SnMgO₂, 2D slab / HSEsol (remark: doubtful) / electron affinity (EA): 1.1 eV
WTe₂, 2D slab, uniaxially strained in-plane by -1.6%, normal to a shortest lattice vector / r²SCAN / electron affinity (EA): 3.4 eV
CuTe₂Br, 2D slab / LAK / electron affinity (EA): 4.0 eV
GeSnS₂Se₂, 2D slab, +2.4% uniaxial strain along the shortest lattice vector, other dimensions fixed / PBEsol / electron affinity (EA): 5.7 eV
SnO, 2D slab / PBE / electron affinity (EA): 2.9 eV
TlBr, 2D slab, biaxially strained in plane by +1.6% / LDA / electron affinity (EA): 2.7 eV
BiTeI, 2D slab / PW91 (remark: doubtful) / electron affinity (EA): 4.2 eV
GeO, 2D slab / LDA / electron affinity (EA): 3.8 eV
ordered MgI₁.₂₅Br₀.₇₅, 2D slab, biaxially strained in plane by +1.5% / PBE / electron affinity (EA): 2.9 eV
BiSb3Se6, sheet / PBE / electron affinity (EA): 5.0 eV
InTe, 2D slab, at the lattice parameters of InSe / PBEsol+D3(BJ) / electron affinity (EA): 3.7 eV
GeSe, 2D slab / LDA / electron affinity (EA): 3.6 eV
PbZrBr₆, 2D slab, biaxially strained in plane by -3% / LDA / electron affinity (EA): 4.3 eV
CuI, sheet / PBEsol / electron affinity (EA): 2.6 eV
ZrSnS₄, 2D slab, at the lattice parameters of TiSnS₄ / PBE / electron affinity (EA): 6.2 eV
PtTe₂, 2D slab / PBE / electron affinity (EA): 4.0 eV
GeSSe, sheet / PBEsol (remark: doubtful) / electron affinity (EA): 5.5 eV
Bi2S3, sheet / SCAN / electron affinity (EA): 5.3 eV
WMoSe4, sheet / PBEsol / electron affinity (EA): 3.7 eV
ordered PtS₀.₅Se₁.₅, 2D slab / rev-vdW-DF2 (remark: doubtful) / electron affinity (EA): 4.3 eV
PtSSe, sheet, +3% biaxial strain in its plane / r²SCAN / electron affinity (EA): 4.6 eV
ordered WS₁.₅Se₀.₅, 2D slab / HSE06 (remark: doubtful) / electron affinity (EA): 3.6 eV
SnPtS₄, 2D slab, biaxially strained in plane by +1% / PBE / electron affinity (EA): 4.9 eV
WSeTe, 2D slab, biaxially strained in plane by +2.4% / PBEsol (remark: doubtful) / electron affinity (EA): 4.2 eV